{"formula": "hydrolysis of the Si–Ge bond in the SiGe cluster model SiH₂(OH)-Ge(SiH₃)₃ by H2O in aqueous solution", "case": "direct mechanism in pure water, no adduct, 3 extra explicit H2O, alternative to the lowest-energy path found", "xc": "r²SCAN-D4/SMD//B3LYP-D4", "remark": "this method missed its lab check; ωB97M-V's barriers for Ge and SiGe are far above those from measured etch rates", "Gibbs energy barrier at 25 °C (largest rise from the reactants or any minimum reached first) [kJ/mol]": 49.8}
{"formula": "H₂SO₄-mediated Ge–O bond scission in the GeO₂ model cluster Ge(OH)₃-OGe(OH)₃ in water", "case": "3 more waters included explicitly, 1 mol dm⁻³ etchant with its components already associated, proceeds associatively", "xc": "LC-ωPBE-D3(BJ)/SMD//B3LYP-D4", "remark": "this method missed its lab check", "Gibbs energy barrier at 25 °C (largest rise from the reactants or any minimum reached first) [kJ/mol]": 39.5, "log10 of the Eyring rate per bond in s⁻¹ (25 °C, 1 mol/L of preassociated etchant)": 5.9}